{"formula": "P-for-Si substitution at the (211) twin boundary in C11b WSi2", "case": "one segregated atom for every 0.85 nm² of boundary", "xc": "DFT-PBEsol", "remark": "not checked against measurements", "E_seg,min (from a substitutional site in bulk WSi2, negative if bound) [eV]": -0.53}